Computed values

In6Se5S [Cm] | r2SCAN+rVV10 | hole mass (harmonic mean over directions): 0.203 m_e
rubidium silver bismuth chloride [#225] | TPSS | hole mass (harmonic mean over directions): 0.445 m_e
YSc4InN6 [#5] | revPBE | hole mass (harmonic mean over directions): 0.453 m_e
Cd2MgS2Se [#44] | DFT (PBE) (remark: doubtful: the cell isn't fully relaxed) | hole mass (harmonic mean over directions): 0.360 m_e
MgTiGeO5 [#38], +2.4% (010) biaxial strain | DFT (PBEsol) (remark: doubtful) | hole mass (harmonic mean over directions): 2.343 m_e
rocksalt rubidium fluoride, -3% (110) biaxial strain | GLLB-SC (remark: doubtful) | hole mass (harmonic mean over directions): 2.518 m_e
Sr3Zr2SnO9 [#123] | AM05 | hole mass (harmonic mean over directions): 1.443 m_e
gamma-HMnO2 | DFT (PBEsol) | hole mass (harmonic mean over directions): 1.683 m_e | largest spin moment on one atom: 3.455 μB
HfZrSnSe6 [P3m1] | GLLB-SC | hole mass (harmonic mean over directions): 0.532 m_e
Rb2LiRhF6 [#164] | DFT (PBEsol) (remark: doubtful) | hole mass (harmonic mean over directions): 8.001 m_e
Pb3Si3N8 [#146] | DFT (PBE) (remark: doubtful: the gap is so narrow that the bands may be inverted) | hole mass (harmonic mean over directions): 1.361 m_e
Sn2HfTiO6 [#225], same cell size and shape as Pb2HfTiO6 | r2SCAN meta-GGA | hole mass (harmonic mean over directions): 0.398 m_e